With harmonic phonons (r²SCAN, with PBEsol+U's Born charges), we obtain for UNbO5 [Pbcm, #57] (element: O) a single-axis r.m.s. atomic displacement √⟨u²⟩ of O at T = 0 K (r2SCAN meta-GGA) of 0.0614 Å and a single-axis r.m.s. atomic displacement √⟨u²⟩ of O at T = 298 K (r2SCAN meta-GGA) of 0.095 Å.
With DFT-HSE06, we obtain for GaSiPN4 [R-3, #148] a calculated smallest direct gap of 5.64 eV.